Calculated properties

[GGA-PBEsol] Fe5SnN6 in C2/m: mean distance from the Fe site to its 6 nearest neighbours = 2.070 Å
[GGA-PBEsol] FeV₂O₆ in C2/m: mean distance from the Fe site to its 6 nearest neighbours = 2.036 Å
[GGA-PBEsol] PdFeTe2Se2 in P2/m: mean distance from the Fe site to its 6 nearest neighbours = 2.422 Å
[GGA-PBE] H₂FeSeO₅ in C2/c: mean distance from the Fe site to its 6 nearest neighbours = 2.129 Å
[GGA-PBEsol] FeCoSb₄ in P2/m: mean distance from the Fe site to its 6 nearest neighbours = 2.535 Å